Computed values

HfZrO4 (hafnium zirconate) in Pc, (010)-plane biaxial strain: +0.75% by DFT-PBE → atomic volume 11.5 Å³ per atom